First-principles data

6-atom Ir cluster on TiN(111), with a full layer of O in the places of the next N, and H on one O in three, most stable flat-lying geometry; r2SCAN+rVV10 (remark: an idealized termination; the flat form isn't level); shortest Ir-Ir distance in the cluster 2.37 angstrom; shortest interatomic distance to H in the surface 1.92 angstrom; Σq_Bader over the cluster atoms 0.61 e; net Hirshfeld spin moment of the cluster 5.0 μB; adhesion energy of the cluster to the support, without cluster relaxation energy (positive = attractive) 3.79 eV
gas-phase dissociation ZrF4(SMe2)⁺ (in loosely held pieces) → ZrF3(SMe2)⁺ + F; ωB97M-V//ωB97X-D3(BJ) (remark: not checked against measurements); fragmentation energy at 0 K 3.59 eV